{"formula": "C9H8INO2S", "sg": "P-1", "xc": "PET-MAD-S 1.6+D3(BJ) (machine-learned potential)", "remark": "without LO-TO splitting", "highest zone-center phonon [cm-1]": 3131}
{"formula": "H-type lanthanum pyrosilicate", "case": "-1.5% uniaxial strain along [010]", "xc": "DFT (PBEsol)", "remark": "without LO-TO splitting", "highest zone-center phonon [cm-1]": 1010}
{"formula": "Nb2VW3", "sg": "P4/mmm", "xc": "MACE-MPA-0 (machine-learned potential)", "remark": "without LO-TO splitting", "highest zone-center phonon [cm-1]": 271}
{"formula": "Sr5Ba", "sg": "P4/mmm", "xc": "DFT (PBEsol)", "remark": "without LO-TO splitting", "highest zone-center phonon [cm-1]": 105}